{"compound": "bare AlN(10-10)", "system": "reacted SiH4 (split into SiH3 (on N) and H (on Al)), coverage 1.08 per nm²", "method": "r2SCAN on r2SCAN+rVV10 geometries", "remark": "other products may be lower", "E_vac(with adsorbate) − E_vac(without adsorbate) [eV]": 0.11}
{"compound": "amorphous In-Ga oxide (In:Ga = 1:1)", "system": "O atom (neighbours Ga at 1.81 Å (which has 4 O), Ga at 1.86 Å (4 O), In at 2.15 Å (6 O); 3.2 Å from the defect) at an O vacancy holding one H (charge +1; as H on metal; the missing O was bonded to 1 In and 2 Ga; nearest metals Ga at 1.7 Å, In at 2.2 Å, Ga at 2.8 Å, In at 3.4 Å and Ga at 3.6 Å)", "method": "r2SCAN", "remark": "not checked against measurements; a learned potential made the glass; includes a lasting rearrangement of the glass; without the cell's charged background, about 0.2 eV higher per unit of positive charge; with the core hole its sign may differ", "initial-state chemical shift of the O 1s binding energy from its mean in the defect-free film [eV]": 0.36, "initial-state chemical shift of the O 1s XPS binding energy from the same atom's defect-free value [eV]": 0.56}
{"compound": "encounter complex for gas-phase conversion of InCl3 and SiH2Cl2 into InHCl2 and SiHCl3 by ligand exchange", "system": "total electron spin 0", "method": "r2SCAN-D4//ωB97X-D3(BJ)", "remark": "not checked against measurements", "ΔH(298 K) relative to separated reactants [kJ/mol]": -33.9}
{"compound": "non-crystalline In–Ga–Zn oxide with [In]:[Ga]:[Zn] = 2:1:1", "system": "O atom (bonded to 3 In; 3.40 Å from the defect) at interstitial H (charge -1; as a hydroxyl; nearest metals Ga at 2.5 Å, Ga at 2.6 Å, In at 2.7 Å, In at 2.7 Å and In at 2.8 Å)", "method": "r2SCAN", "remark": "not checked against measurements; a learned potential made the glass; metals trap two of the electrons, and in HSE06 such forms are almost never as stable as charge +1; includes a lasting rearrangement of the glass; without the cell's charged background, about 0.2 eV higher per unit of positive charge; with the core hole its sign may differ", "initial-state chemical shift of the O 1s binding energy from its mean in the defect-free film [eV]": -0.62, "initial-state chemical shift of the O 1s XPS binding energy from the same atom's defect-free value [eV]": -0.36}
{"compound": "[Cu(NH3)(OH)] in water", "system": "singlet state, linear geometry", "method": "B3LYP-D4/C-PCM with 12 explicit outer waters", "dav(Cu–N_ammine) [angstrom]": 1.913, "mean bond length ⟨Cu–OH⟩ [angstrom]": 1.868, "number of solute–outer water hydrogen bonds with the solute as donor": 2, "number of solute–outer water hydrogen bonds with the solute as acceptor": 2}
{"compound": "amorphous GaZnO_x (Ga/Zn = 1/5)", "system": "O atom (bonded to 1 Ga and 2 Zn; 3.39 Å from the defect) at an O vacancy holding one H (charge -1; as H on metal; the missing O was bonded to 4 Zn; nearest metals Zn at 1.4 Å, Zn at 1.6 Å, Zn at 1.8 Å, Zn at 2.2 Å and Zn at 3.6 Å)", "method": "r2SCAN", "remark": "such values missed their lab check; a learned potential made the glass; metals trap two of the electrons, and in HSE06 such forms are almost never as stable as charge +1", "¹⁷O C_Q [MHz]": 4.21, "ηQ": 0.63}
{"compound": "oxygen-vacancy–hydrogen complex near the interface of an amorphous HfO2 film on amorphous InGaZnO4", "system": "a-HfO2 side of interface 1, d = 1.9 Å", "method": "HSE06", "remark": "one site in one model; includes a wider rearrangement of the stack; a lower structure may be missing; the passivant doesn't stay bonded at the defect; not checked against measurements", "H binding energy with EF at the valence band edge of a-InGaZnO4 (free-atom reference, positive = bound) [eV]": 6.59, "binding energy of H relative to a free H atom (positive if bound), Fermi level at midgap of amorphous InGaZnO4 [eV]": 5.27, "detachment energy of hydrogen as a free atom when the Fermi level lies at the conduction band edge of amorphous InGaZnO4 [eV]": 3.96}
{"compound": "amorphous form of InGaZnO4", "system": "Ga atom (bonded to 4 O; 3.42 Å from the defect) at an O vacancy holding one H (charge +1; as H on metal; the missing O was bonded to 2 In and 1 Zn; nearest metals In at 2.1 Å, In at 2.1 Å, Zn at 2.3 Å, Ga at 2.9 Å and Zn at 3.1 Å)", "method": "LAK on r2SCAN geometries", "remark": "such values missed their lab check; a learned potential made the glass; the structure isn't a minimum in HSE06", "NQCC C_Q for Ga-71 [MHz]": -19.7}
{"compound": "NNb2", "space_group": "P-31m", "system": "vacancy-mediated migration of tungsten, replacing niobium, with a niobium-site vacancy as its partner", "method": "RPBE on r2SCAN geometries", "remark": "the same calculation in r2SCAN missed its lab check", "diffusion activation energy at constant vacancy concentration [eV]": 3.25}
{"compound": "O3 adsorbed on Rh(111) precovered with 9.9 O per nm²", "system": "1.01 nm² cell", "method": "rev-vdW-DF2", "remark": "this method missed its lab check on clean surfaces; the layer rearranges into a higher form than its reference, and a lower one may exist; it may split as it lands; the search may have missed a lower arrangement of the layer", "chemisorption or physisorption energy (negative if bound) [eV]": -1.19}
{"compound": "CH3CH* + O* -> CH3C* + OH* on Ru (10-15)", "method": "harmonic transition-state theory on r2SCAN+rVV10//rev-vdW-DF2", "remark": "the same calculation in rev-vdW-DF2 missed its lab check on barriers", "log10 of the forward rate coefficient in s⁻¹ per surface site at 200 °C, for unit coverages of the reactants": -1.6, "log10 of the forward rate coefficient in s⁻¹ per surface site at 300 °C, for unit coverages of the reactants": 0.9, "log10 of the forward rate coefficient in s⁻¹ per surface site at 400 °C, for unit coverages of the reactants": 2.7, "log10(k_rev/s⁻¹) at 300 °C, per site at unit coverages": -1.4}
{"compound": "atomic Cl adlayer on Al/Ir-terminated IrAl(110)", "system": "in-plane cell area 1.02 nm²", "method": "r2SCAN+rVV10//rev-vdW-DF2", "remark": "not checked against measurements", "ΔEf per adsorbate at 8.8 nm^-2 vs. Cl2(g), mean [eV]": -1.94, "ΔEf per adsorbate at 11.7 nm^-2 vs. Cl2(g), mean [eV]": -1.60}
{"compound": "ethylenediamine-promoted aqueous Si-Si hydrolysis in Si(SiH3)F2-SiH3 (Si cluster model)", "system": "plus 3 explicit H2O, etchant conc. 1 M, proceeding associatively", "method": "ωB97M-V/SMD//B3LYP-D4", "remark": "this method missed its lab check", "electronic energy of the third intermediate relative to the separated reactants (with the bond broken and a new group on the center) [kJ/mol]": -77.8, "ΔE_elec(separated reactants → TS4, H transfer) [kJ/mol]": -56.7, "product complex (PC) electronic energy relative to infinitely separated reactants [kJ/mol]": -208.7}
{"compound": "gaseous (cyclopentadienyl)tris(dimethylamido)zirconium (ZrCp(NMe2)3)", "system": "Zr atom (bonded to 3 N and 5 C), free gas-phase molecule", "method": "PBEsol ΔSCF on r2SCAN+rVV10 geometries", "remark": "its lab check passed, but lacked some of these elements; less sure for a transition metal in a compound", "Zr 3d5/2 BE shift from Zr with 4 bonded Cl neighbors in ZrCl4 vapor [eV]": -3.77}
{"compound": "bare monoclinic HfO2(-111)", "system": "O atom (bonded to N, and to Hf of the surface) of intact adsorbed N2O, coverage 0.76 per nm²", "method": "PBEsol ΔSCF on r2SCAN+rVV10 geometries", "remark": "its lab check passed, but had no case like this; less sure, as electrons probably drifted into a level that the hole pulls down", "BE(O 1s) relative to E_vac of the surface prior to adsorption (single-line experimental calibration) [eV]": 541.05, "O 1s chemical shift referenced to the substrate's own O 1s line [eV]": 5.39}
{"compound": "monoclinic P21/c Hf0.5Zr0.5O2 doped with 3.12% Ti on the cation sites", "system": "σ = 0, single SQS configuration, Zr16Hf15TiO64", "method": "LDA", "remark": "not checked against measurements", "shortest axis of the pseudocubic unit cell [angstrom]": 5.057, "length of the middle pseudocubic axis [angstrom]": 5.154, "max(apc, bpc, cpc) [angstrom]": 5.221}